First-principles data

Ba2CuO2F2 (I4/mmm) by r2SCAN → electron density of states mass 2.4 m_e, effective density of conduction states at 300 K 9.6e+19 per cm³, distance to the next conduction band of its spin 3.93 eV, hole mass 0.53 m_e, hole density of states mass 2.6 m_e, effective density of valence states at 300 K 1.1e+20 per cm³
ZrHSeCl (R3m, No. 160) by r²SCAN+rVV10 → quadrupole coupling size (Cl) 2.52 MHz, highest NQR line (Cl) 1.26 MHz
AmSr2SbO6 (P21/c, No. 14) by r2SCAN → electrons per atom (filled shells, Am 6d) 1.3, band centre from the valence band top (filled shells, Am 6d) -4.65 eV, electrons per atom (filled shells, Am 5f) 6.3, band centre from the valence band top (filled shells, Am 5f) -0.84 eV, electrons per atom (filled shells, Sb 5s) 0.7, band centre from the valence band top (filled shells, Sb 5s) -9.49 eV
Tm2S3 (Ia-3) by r2SCAN (remark: 4f levels left out) → energy above hull 0.0 meV/atom, density 5.92 g/cm³ [lab value: Tm2S3 (phase not stated): density = 6.27 g/cm³ (pycnometry)]